DFT results

The (110) facet of La4CuZn [P4/mmm, tetragonal] (film thickness 5.2 Å) was studied in r2SCAN, where its electronic density of states near the Fermi level (within about 0.2 eV) equals 1.298 states/eV per atom.
The (110) facet of zircon-type LuCrO4 (film thickness 7.4 Å) was studied in r2SCAN, where its electronic density of states near the Fermi level (within about 0.2 eV) equals 0.316 states/eV per atom, its spin polarisation in the vicinity of the Fermi level equals 100 % and its largest local spin magnetic moment μ_spin equals 1.531 Bohr magnetons.